Within ωB97M-V//ωB97X-D3(BJ), the electron-induced dipolar dissociation of gaseous GeH<sub>2</sub>(AsH<sub>3</sub>) into H⁻ and GeH(AsH<sub>3</sub>)⁺ (remark: not checked against measurements) is found to have a thermochemical threshold at 0 K of 8.83 eV.

Within r²SCAN-D4//ωB97X-D3(BJ), the dissociative (e,2e) reaction of gas-phase Hf(O)H leading to neutral HfH and the O⁺ ion (remark: not checked against measurements) is found to have a thermochemical threshold at 0 K of 21.78 eV.

Within ωB97M-V//ωB97X-D3(BJ), the gas-phase ion-pair formation e⁻ + CoCl2(AsH3) → CoCl(AsH3)⁺ + Cl⁻ + e⁻ (remark: not checked against measurements) is found to have a thermochemical threshold at 0 K of 7.56 eV.

the gas-phase ion-pair formation e⁻ + Al(vinyl) → Al⁺ + C2H3⁻ + e⁻ was studied in CCSD(T)//ωB97X-D3(BJ) (remark: not checked against measurements), where its thermochemical threshold at 0 K equals 8.72 eV.

the dissociative (e,2e) reaction of gas-phase CdH<sub>2</sub> leading to neutral CdH and the H⁺ ion was studied in B2GP-PLYP-D3(BJ)//ωB97X-D3(BJ) (remark: not checked against measurements), where its thermochemical threshold at 0 K equals 16.51 eV.

the gas-phase dissociative ionization e⁻ + tBuCOOH → (CH3)3CCO2⁺ (as loosely held pieces) + H + 2 e⁻ (parent molecule: pivalic acid) was studied in PBE0-D3(BJ)//ωB97X-D3(BJ), where its thermochemical threshold at 0 K equals 10.17 eV.

the gas-phase dissociative ionization e⁻ + GaMe2(iBu) → GaMe(iBu)⁺ + CH3 + 2 e⁻ was studied in ωB97M-V//ωB97X-D3(BJ) (remark: not checked against measurements), where its thermochemical threshold at 0 K equals 8.85 eV.

Within CCSD(T)//ωB97X-D3(BJ), the gas-phase dissociative ionization e⁻ + SiCl2BrI → SiClBrI + Cl⁺ + 2 e⁻ (remark: not checked against measurements) is found to have a thermochemical threshold at 0 K of 17.38 eV.